{"compound": "Cu3Mn2Ta2O12", "space_group": "Pn-3", "system": "(100)-oriented surface", "method": "r²SCAN+U", "surface energy σ [J/m²]": 1.31}
{"compound": "ZrWGe4", "space_group": "P6422", "system": "(10-10) surface", "method": "r²SCAN", "surface energy σ [J/m²]": 1.31}
{"compound": "LiPdBi", "space_group": "P6_3/mmc", "system": "(10-11)-oriented surface", "method": "r²SCAN+rVV10", "surface energy σ [J/m²]": 0.77}
{"compound": "Ca2Rh3Si", "space_group": "R-3m", "system": "(0001) surface", "method": "r²SCAN", "surface energy σ [J/m²]": 1.36}
{"compound": "Rh12Pt2As7", "space_group": "R-3", "system": "(0001)-oriented surface", "method": "r²SCAN", "surface energy σ [J/m²]": 1.50}
{"compound": "alpha-ferric oxide", "space_group": "R-3c", "system": "(10-14)-oriented surface", "method": "r²SCAN+U", "surface energy σ [J/m²]": 1.53, "expt.": "Fe2O3 (haematite, R-3c): mean surface energy 1.357 J/m² (surface free energy in vacuo)"}
{"compound": "HfZn", "space_group": "Pm-3m", "system": "(210)-oriented surface", "method": "r²SCAN", "surface energy σ [J/m²]": 2.13}
{"compound": "TiWO4", "space_group": "P2_1/c", "system": "(100)-oriented surface", "method": "r²SCAN", "surface energy σ [J/m²]": 1.63}
{"compound": "Sc2O3", "space_group": "Pbcn", "system": "(211) surface", "method": "r²SCAN", "surface energy σ [J/m²]": 1.52}
{"compound": "SrLa7Al8O24", "space_group": "Pm-3m", "system": "(10-10) surface", "method": "r²SCAN", "surface energy σ [J/m²]": 1.59}
{"compound": "scheelite-type strontium molybdate", "space_group": "I4_1/a", "system": "(112)-oriented surface", "method": "r²SCAN", "surface energy σ [J/m²]": 0.60}
{"compound": "Mn2NiPd5", "space_group": "Cmmm", "system": "(100) surface", "method": "r²SCAN", "surface energy σ [J/m²]": 1.71}
{"compound": "TaSiTe", "space_group": "P4/nmm", "system": "(001) surface", "method": "r²SCAN", "surface energy σ [J/m²]": 0.06}
{"compound": "epsilon-zirconium dihydride", "space_group": "I4/mmm", "system": "(213)-oriented surface", "method": "r²SCAN", "surface energy σ [J/m²]": 1.58}
{"compound": "AlWO4", "space_group": "P2_1/c", "system": "(110)-oriented surface", "method": "r²SCAN+U", "surface energy σ [J/m²]": 1.36}
{"compound": "PdAu2", "space_group": "Immm", "system": "(010)-oriented surface", "method": "r²SCAN", "surface energy σ [J/m²]": 1.32}
{"compound": "Ni2AlSi", "space_group": "P4/mmm", "system": "(103) surface, no spin", "method": "r²SCAN", "surface energy σ [J/m²]": 1.62}
{"compound": "PbSnGe2Se4", "space_group": "Pm", "system": "(100)-oriented surface", "method": "r²SCAN", "surface energy σ [J/m²]": 0.12}
{"compound": "Nb2Re", "space_group": "P-3m1", "system": "(01-11) surface", "method": "r²SCAN", "surface energy σ [J/m²]": 2.74}
{"compound": "Zr2VMnGe2", "space_group": "P-4m2", "system": "(112)-oriented surface", "method": "r²SCAN", "surface energy σ [J/m²]": 1.87}
{"compound": "NiMnAl2O6", "space_group": "P-1", "system": "(11-1)-oriented surface", "method": "r²SCAN+U", "surface energy σ [J/m²]": 1.60}
{"compound": "Cu2SeS", "space_group": "P-4m2", "system": "(102)-oriented surface", "method": "r²SCAN", "surface energy σ [J/m²]": 0.50}
{"compound": "TiTa6Fe6", "space_group": "R-3m", "system": "(20-25) surface", "method": "r²SCAN", "surface energy σ [J/m²]": 2.83}
{"compound": "AcSi", "space_group": "Cmcm", "system": "(010)-oriented surface", "method": "r²SCAN+rVV10", "surface energy σ [J/m²]": 0.95}
{"compound": "MgCd2BeS4", "space_group": "Pc", "system": "(032)-oriented surface", "method": "r²SCAN+rVV10", "remark": "perhaps lowered by a distortion", "surface energy σ [J/m²]": 0.64}
{"compound": "CuMo3Te6", "space_group": "P3m1", "system": "(0001) surface", "method": "r²SCAN+rVV10", "surface energy σ [J/m²]": 0.19}
{"compound": "CaPbCu6Al8O24", "space_group": "Pm-3", "system": "(110) surface", "method": "r²SCAN", "remark": "may be polar", "surface energy σ [J/m²]": 1.53}
{"compound": "KIn4", "space_group": "I4/mmm", "system": "(101)-oriented surface", "method": "r²SCAN", "surface energy σ [J/m²]": 0.48}
{"compound": "TaReO6", "space_group": "P2_1", "system": "(120)-oriented surface", "method": "r²SCAN", "surface energy σ [J/m²]": 0.71}
{"compound": "WMnFeAl", "space_group": "F-43m", "system": "(210)-oriented surface, no spin", "method": "r²SCAN", "surface energy σ [J/m²]": 3.69}
{"compound": "Co4GaGeAs2", "space_group": "Pm", "system": "(101)-oriented surface", "method": "r²SCAN+rVV10", "surface energy σ [J/m²]": 1.83}
{"compound": "BiCu2O4", "space_group": "I4_1/a", "system": "(100)-oriented surface", "method": "GGA-PBEsol", "surface energy σ [J/m²]": 0.97}